Computed values

* CsSnBi in Pnma: GGA-PBE calculated energy band gap 0.00 eV
* RbLa$_2$CuS$_6$ in Imm2: HSE calculated energy band gap 1.64 eV
* YbI2 in P63mc: HSE calculated energy band gap 3.02 eV
* Ca$_4$PNCl$_2$ in R$\bar{3}$m: evGW0 calculated energy band gap 2.43 eV
* Ru$_8$H$_3$ in P$\bar{3}$m1, spin polarization neglected: GGA-PBE calculated energy band gap 0.00 eV
* Rb$_3$Co$_2$O$_5$ in Pm: r²SCAN+U calculated energy band gap 1.43 eV
* Tl$_4$MgI$_6$ in Im$\bar{3}$m: HSE calculated energy band gap 3.00 eV
* Sc$_2$HfC$_2$Cl$_2$ in R$\bar{3}$m: r²SCAN+rVV10 calculated energy band gap 0.00 eV
* NaBiF₆ in R3̄, No. 148: HSE calculated energy band gap 5.37 eV
* ScZrGe2 in Pmmn: r²SCAN calculated energy band gap 0.00 eV
* Ca$_2$Ag$_3$Pb in P$\bar{6}$m2: r²SCAN calculated energy band gap 0.00 eV
* TiOSe in P2$_1$3: HSE calculated energy band gap 1.93 eV
* La$_2$I$_2$Br in R$\bar{3}$m: r²SCAN+rVV10 calculated energy band gap 0.00 eV
* LiThTe$_2$ in Fm$\bar{3}$m: GGA-PBE calculated energy band gap 0.00 eV
* CaBe3O4 in P-62c: HSE calculated energy band gap 5.47 eV
* LaCBr in C2/m: r²SCAN calculated energy band gap 0.00 eV [experiment: band gap 0 eV (Gd2C2I2 type, a metal, no gap)]
* Hg2As3Br in C2/c, start: r²SCAN: GW (G0W0 from r²SCAN) calculated energy band gap 1.57 eV
* K$_2$Li$_2$GeS$_4$ in C222: HSE calculated energy band gap 3.28 eV
* FeHf$_2$O$_5$ in Cmcm: GGA-PBE calculated energy band gap 0.30 eV
* HfTaReOs in Pnma: GGA-PBE calculated energy band gap 0.00 eV
* BiPdO$_3$ in Cmcm: r²SCAN+rVV10 calculated energy band gap 0.00 eV
* YAc$_2$O$_4$(N$_3$) in Cmmm: r²SCANh calculated energy band gap 3.75 eV
* CaMn$_2$O$_4$ in Cmcm: r²SCAN+rVV10 calculated energy band gap 1.07 eV
* SrHfO$_3$ in R$\bar{3}$: PBE0 calculated energy band gap 6.94 eV [experiment: SrHfO3 (cubic perovskite, Pm-3m): band gap 6.1 eV]
* Cs$_2$PoO$_3$ in P6$_3$: HSE calculated energy band gap 4.99 eV
* PbFCl-type BaHCl: HSE calculated energy band gap 4.52 eV
* TlCrS$_2$ in R$\bar{3}$m: r²SCAN calculated energy band gap 0.00 eV
* ZrNbSi in P$\bar{6}$2m: r²SCAN calculated energy band gap 0.00 eV
* K$_4$(CO$_3$)(O$_2$) in P2$_1$/m: GGA-PBEsol calculated energy band gap 2.43 eV
* Ba2LaNbO6 in I4/m: HSE calculated energy band gap 4.60 eV
* AgBiTe2 in P63mc: HSE calculated energy band gap 1.09 eV [experiment: AgBiTe2 (rocksalt (B1), Fm-3m): band gap 0.3 eV]
* Ca$_2$B$_2$O$_5$ in P$\bar{1}$: HSE calculated energy band gap 6.34 eV